DFT results

At the r²SCAN with HSE06 band edges level, a F dopant on an O site in CaY₂ZrO₆ in R3, No. 146 (site 9b at 0.06 0.67 0.27) (remark: further charges may be stable) shows a unpaired electrons (charge +1) of 0.00 and a unpaired electrons (charge 0) of 1. According to r²SCAN+rVV10, SnGeTe₂ in R3m, No. 160 has an exfoliation energy of 25.8 meV/Å², an exfoliation energy of 98 meV/atom, an exfoliation energy from a better stacking of 31.9 meV/Å² and a layer step in vacuum level of 0.99 eV. According to HSE06, a vacant Ga site in Ca₃Ga₂P₄ in C2/c, No. 15 has a transition level above valence band (-1/-3) of 0.80 eV and a transition level below conduction band (-1/-3) of 0.88 eV. According to r²SCAN+U, a (100)-oriented MnCrF₄ surface in P2₁/c, No. 14 (top layer F, then Mn, from the bulk band edges) has an electron affinity of 2.4 eV. According to r²SCAN with HSE06 band edges, a F dopant on an O site in Ba₂HfTiO₆ in P4mm, No. 99 (site 1b at 0.5 0.5 0.96) (remark: further charges may be stable) has a transition level above valence band (+1/0) of 3.48 eV and a transition level below conduction band (+1/0) of 0.58 eV. According to r2SCAN, the dilute limit of Al doping in YB₆ in Pm3̄m, No. 221 (remark: it replaces Y) has a heat of solution at saturation of 2.29 eV, a change of volume of 4.4 Å³ per solute atom and a strongest binding with a neighbouring vacancy of 0.06 eV. According to r2SCAN, a (010)-oriented UO₂(IO₃)₂ surface in P2₁/c, No. 14 (top layer O, then I) has a tensile surface stress averaged over directions of 0.0 N/m. At the r²SCAN with HSE06 band edges level, a vacant Sr site in orthorhombic perovskite SrZrO₃ in Pnma, No. 62 (remark: further charges may be stable) shows a unpaired electrons (charge +2) of 0.00, a unpaired electrons (charge -1) of 1 and a unpaired electrons (charge -2) of 0.00.